{"formula": "nickel(II) aluminate", "sg": "Fddd", "xc": "hybrid DFT (HSE06)", "largest spin moment on one atom [μB]": 1.676}
{"formula": "GeSi2Sn", "sg": "P3m1", "case": "(11-20) surface, 4.1 Å thick hydrogen-passivated film", "xc": "DFT (PBEsol)", "electron affinity [eV]": 3.03}